Calculations on BaMgAg4Zn2 [R-3m] with r²SCAN yield a colour parameter L* of 90, a CIELAB a* of -1, a b* coordinate in CIELAB colour space of 14 and a chroma in the CIE L*a*b* colour space of 14.
Calculations on ZnAu₃Cu₂ [Cmmm] with r²SCAN yield a colour parameter L* of 89, a CIELAB a* of 4, a b* coordinate in CIELAB colour space of 21 and a chroma in the CIE L*a*b* colour space of 21.
With r²SCAN, we obtain for NiWSrP₂ [I4̄m2] a colour parameter L* of 72, a CIELAB a* of -2, a b* coordinate in CIELAB colour space of 5 and a chroma in the CIE L*a*b* colour space of 6.
With r²SCAN, we obtain for AuMgSr₂ [Amm2] a colour parameter L* of 85, a CIELAB a* of 4, a b* coordinate in CIELAB colour space of 2 and a chroma in the CIE L*a*b* colour space of 4.
With r²SCAN, we obtain for BaNiIrP2 [I-4m2] a colour parameter L* of 62, a CIELAB a* of 7, a b* coordinate in CIELAB colour space of -2 and a chroma in the CIE L*a*b* colour space of 7.
Calculations on V2W6Mo [P-3m1] with r²SCAN yield a colour parameter L* of 79, a CIELAB a* of 2, a b* coordinate in CIELAB colour space of 2 and a chroma in the CIE L*a*b* colour space of 2.
With r²SCAN, we obtain for Zn₄Sr [I4/mmm] a colour parameter L* of 87, a CIELAB a* of -3, a b* coordinate in CIELAB colour space of 0.00 and a chroma in the CIE L*a*b* colour space of 3.
Calculations on Ti₄AlN₂S [P6̄m2] with r²SCAN yield a colour parameter L* of 78, a CIELAB a* of -3, a b* coordinate in CIELAB colour space of 4 and a chroma in the CIE L*a*b* colour space of 5.
With r²SCAN, we obtain for InZnY [P6̄m2] a colour parameter L* of 72, a CIELAB a* of 1, a b* coordinate in CIELAB colour space of -3 and a chroma in the CIE L*a*b* colour space of 3.
Calculations on HfPd4Pt3 [Immm] with r²SCAN yield a colour parameter L* of 85, a CIELAB a* of -4, a b* coordinate in CIELAB colour space of 6 and a chroma in the CIE L*a*b* colour space of 7.
With r²SCAN, we obtain for Zn₂TiSc [Fm3̄m] a colour parameter L* of 72, a CIELAB a* of 6, a b* coordinate in CIELAB colour space of -5 and a chroma in the CIE L*a*b* colour space of 8.
With r²SCAN, we obtain for Ag₄Sc₃Si₄ [Immm] a colour parameter L* of 77, a CIELAB a* of 1, a b* coordinate in CIELAB colour space of 2 and a chroma in the CIE L*a*b* colour space of 3.
With r²SCAN, we obtain for Au₈Pd₄Ca [I4/mmm] a colour parameter L* of 77, a CIELAB a* of 0.00, a b* coordinate in CIELAB colour space of 2 and a chroma in the CIE L*a*b* colour space of 2.
With r²SCAN, we obtain for Au₂Ag₃Sr [P6/mmm] a colour parameter L* of 89, a CIELAB a* of -5, a b* coordinate in CIELAB colour space of 9 and a chroma in the CIE L*a*b* colour space of 10.
Calculations on Ga₃InIr₄Sr₂ [P4̄m2] with r²SCAN yield a colour parameter L* of 82, a CIELAB a* of -2, a b* coordinate in CIELAB colour space of 4 and a chroma in the CIE L*a*b* colour space of 5.
With r²SCAN, we obtain for Ga₄Au₄Y₃ [Immm] a colour parameter L* of 76, a CIELAB a* of 3, a b* coordinate in CIELAB colour space of 5 and a chroma in the CIE L*a*b* colour space of 6.